According to optB88-vdW//rev-vdW-DF2, the reaction Ru(C6H6)(chd)* → Ru(cyclo[CCHCHCHCHCH])(chd)* + H* on Ru(0001) precovered with 3.8 CO per nm² (1.59 nm² cell, chd: 1,3-cyclohexadiene) (remark: the same calculation in rev-vdW-DF2 missed its lab check on clean surfaces' barriers; the clean surface's cell may differ in width) has a ΔΔE_TS (covered − clean, each vs. gas phase) of -0.11 eV.

According to optB86b-vdW, antiparallel bilayer PtS2 sliding from AbC AcB to AbC BaC stacking (compressed along the stacking direction at 1 GPa, stacking written bottom first, anions in caps) (remark: not checked against measurements) has an in-plane lattice parameter a constrained to the monolayer value of 3.544 Å, an electrostatic potential step change (top − bottom, in vacuum) of -242.6 mV, a switchable vertical polarization in 2D (half the absolute difference in areal dipole density between the two states) of 1.074 pC/m, a C11 (2D, monolayer) of 86.7 N/m and a C12 (2D, monolayer) of 24.2 N/m.

According to r2SCAN+rVV10, a free-standing (010) film of 6 cation layers cut from antipolar orthorhombic (Pbca) Hf0.5Zr0.5O2 (indexed on a 10.0 × 5.2 × 5.1 Å cell, Hf and Zr in alternate planes, bare) (remark: not checked against measurements) has an average Bader charge on the cations of cation plane 1, counting from the surface of higher vacuum energy of 2.58 e, an average Bader charge on the cations of cation plane 2, counting from the surface of higher vacuum energy of 2.66 e, an average Bader charge on the cations of cation plane 3, counting from the surface of higher vacuum energy of 2.67 e, an average Bader charge on the cations of cation plane 4, counting from the surface of higher vacuum energy of 2.67 e, an average Bader charge on the cations of cation plane 5, counting from the surface of higher vacuum energy of 2.66 e and an average Bader charge on the cations of cation plane 6, counting from the surface of higher vacuum energy of 2.58 e.

According to r2SCAN+rVV10//rev-vdW-DF2, SiH4* dissociation to SiH3* + H* over Br-precovered (8.8 nm⁻²), Si-terminated C54-TiSi2(111) (1.36 nm² surface supercell) (remark: the same calculation in rev-vdW-DF2 missed its lab check on clean surfaces' barriers; the layer has a lower arrangement that the search missed; the barrier may be too high, as the path starts above the reactants' lowest state; the surface itself rearranges; counts from the reactant's rearranged layer; the top may be too high, as its layer is in a higher form than the reactant's; the search may have missed a lower arrangement of the layer; may include a further rebuilding of the surface; the layer is metastable) has a transition-state energy referenced to the vapour-phase reactant of 0.92 eV.

At the rev-vdW-DF2 on r2SCAN+rVV10 geometries level, the reaction Si-N + NH3 → Si-NH2 + H-N of one molecule with one Si-N bond in Si52N56H16 supercell representing Si-rich amorphous SiN:H with 13 at% H (at one 1.78 Å bond picked as typical, with the attacked Si bonded to 3 N and 1 Si, and the leaving N to 3 Si at angles of 116° and 122° to the bond) (remark: the same calculation in r2SCAN+rVV10 missed its lab check on reaction energies; the glass is a bond-switching model; the attacked bond doesn't fully break) shows a reaction energy ΔE referenced to the isolated molecule and the bare glass, negative if favorable of 1.58 eV.

At the detailed balance with unit sticking on rev-vdW-DF2 level, SiH3N(CH3)2 adsorbed on the Si-terminated NbSi2(10-12) surface (remark: this method missed its lab check on binding energies; some starts fell apart, so it may be short-lived) shows a log10 of the rate constant for desorption in s⁻¹ at 200 °C of 1.3, a log10 of the rate constant for desorption in s⁻¹ at 300 °C of 4.4 and a log10 of the rate constant for desorption in s⁻¹ at 400 °C of 6.5.

At the r2SCAN+rVV10 level, the etch step (*Si)SiF3 + HF(g) + NH3(g) → *SiH + NH3(g) + SiF4(g) (HF breaking the last Si-Si back bond, with NH3 as the proton's relay; once the site has reacted with 2 HF) on Si(100)-(2×1):H with one H on each dimer atom (surface unit cell of 1.18 nm²) shows a zero-point correction to the activation barrier (from an intermediate) of 0.00 eV, a zero-point energy correction to the transition-state energy, relative to the separated reactants of 0.24 eV, a zero-point correction to the co-adsorption energy of both molecules before reaction of 0.16 eV and a change in zero-point energy from the separated reactants to the separated products of 0.02 eV.

According to r2SCAN on r2SCAN+rVV10 geometries, intact adsorbed AlH3(NMe3) on clean (010)-oriented NiSi surface (Pnma convention, b shorter than a and c) (at a coverage of 0.89/nm²) (remark: the thin slab distorts; the surface is metastable, as it has a lower form; at best metastable, as a reacted form is lower) has an adsorbate-modified work function of 2.66 eV.

At the HSE06 on r2SCAN geometries level, an O atom (bonded to 1 In, 1 Ga and 1 Zn at 1.85 to 2.11 Å) in a-InGaZnO4 at a low density of 5.24 g/cm³ (quenched structure 7, no defects) (remark: such values missed their lab check; a learned potential made the glass) shows an oxygen-17 quadrupolar coupling C_Q of 5.45 MHz.

At the rev-vdW-DF2 level, the band of the symmetric N-H stretch of NH2 bonded to Si (one mode per cell) at the reacting site after the step Mo(CO)6 → Mo(CO)5* + CO on β-Si3N4(0001) with 6.0 NH2 and 6.0 NH per nm² (1.5 nm² cell) (remark: the product may have lower forms) shows an average length of the bonds undergoing the stretching vibration of 1.023 Å.

According to HSE06 (relaxed in HSE06), F interstitial in amorphous In-Ga-Zn-O (In:Ga:Zn = 1:3:6) (fluoride site in the -1 state, F bound to 2 In (2.13, 2.21 Å), EF at the CB edge, ref. ½F2) (remark: a learned potential made the glass; not checked against measurements; one site in one model) has a ΔEf (charge -1) of -4.27 eV.

According to transition-state theory on HSE06-D3(BJ)//r2SCAN+rVV10, the etch step (*O)3Si(OH) + HF(g) → (*O)3SiF + H2O(g) (HF replacing OH) on amorphous SiO2 with a surface concentration of 1.4 free –OH sites/nm² (Si site with initial Si-O bond lengths of 1.62, 1.64, 1.64 and 1.66 Å, cleavage of the 1.62 Å bond, 1.45 nm² surface cell) (remark: r2SCAN+rVV10 missed its lab check on barriers; one patch of a glass that a learned potential made; one site of one small amorphous model; other bonds change too; the surface is metastable, as it has a lower form) has a log base 10 of the number of barrier crossings per second per open site from the gas at 25 °C and 1 Torr of -9.6, a log base 10 of the number of barrier crossings per second per open site from the gas at 250 °C and 1 Torr of -4.6, a log base 10 of the number of barrier crossings per second per open site from the gas at 600 °C and 1 Torr of -1.9, a log10 of the forward rate constant (s⁻¹) at 25 °C, starting from the adsorbed reactant of -5.1, a log10 of the forward rate constant (s⁻¹) at 250 °C, starting from the adsorbed reactant of 2.1 and a log10 of the forward rate constant (s⁻¹) at 600 °C, starting from the adsorbed reactant of 5.9.